the V-Ru-Pt compound V$_5$Ru$_4$Pt [No. 123] was studied in r2SCAN meta-GGA (remark: metallic, and in good metals electrons carry most of the heat), where its Pugh ratio (K/G) equals 2.46, its speed of sound (longitudinal) equals 5.80 km s⁻¹, its transverse sound velocity equals 2.98 km s⁻¹, its average speed of sound equals 3.34 km s⁻¹, its Debye temperature equals 414 K and its minimum lattice contribution to the thermal conductivity equals 1.1 W/m·K.
Within r2SCAN+rVV10, La$_4$As$_2$N$_2$Se [No. 12] is found to have a mean Bader charge on lanthanum atoms of 1.76 e, a mean Bader charge on arsenic atoms of -1.19 e, a mean Bader charge on nitrogen atoms of -1.65 e and a mean Bader charge on selenium atoms of -1.35 e.